At the SevenNet-0 (machine-learned potential) level, hexagonal IrMgGe(10-10) (P-62m) (d_slab = 5.7 Å) shows a surface energy of 1.2 J m⁻². At the r2SCAN-L level, hexagonal TaMoS4 (P-6m2) shows an average DOS within approximately ±0.4 eV of the Fermi level of 0.350 states/eV per atom. According to LDA, tetragonal Au2Cs3Br(101) (P4/mmm) (d_slab = 8.0 Å) (remark: doubtful: it includes the strain energy of another functional's geometry) has a surface energy of 0.2 J m⁻². According to v2-sregTM, Ag substituting for Ni in Ca2Ni6GeC (R-3m) (1 in 24) has an average DOS within approximately ±0.4 eV of the Fermi level of 0.529 states/eV per atom. At the PBEsol level, trigonal MnTlAsI6(11-20) (P312) (d_slab = 11.0 Å) shows a CBM depth below vacuum of 4.2 eV. At the PBEsol+D3(BJ) level, phosphorus-site germanium (Ge_P) (site 3 of 3) in orthorhombic In7P6As (Imm2) (1 out of 12) (remark: doubtful: it includes the strain energy of another functional's geometry) shows a substitutional energy of 1.3 eV. According to HSE06, cubic BiNiSe(001) (P213) (d_slab = 12.3 Å) has an E_vac − EF of 4.6 eV. According to vdW-DF3-opt2, nitrogen-site sulfur (S_N) in trigonal Zr3Hf3C4N2 (P-3m1) (1 out of 6) has an average DOS within approximately ±0.4 eV of the Fermi level of 0.197 states/eV per atom. According to PBEsol+D3(BJ), a neutral Ag vacancy in Rb5AgSb2 (R-3m) (32-atom cell) has a total magnetization of the cell of 0.990 Bohr magnetons and a maximum atom-resolved spin moment of 0.348 Bohr magnetons. According to r2SCAN+SOC, hexagonal ZrHf3Mg3(0001) (P63/m) (d_slab = 12.3 Å) has an average DOS within approximately ±0.2 eV of the Fermi level of 0.912 states/eV per atom. According to HSE06, Sr2Ga6Al7Si (Immm) (close pair) (remark: doubtful: it includes the strain energy of another functional's geometry) has a pair binding energy (negative = bound) of 0.233 eV. According to r2SCAN+rVV10, Co substituting for Pt in Fr2PtH2 (I4/mmm) (1 in 5) has a substitutional energy of 2.6 eV.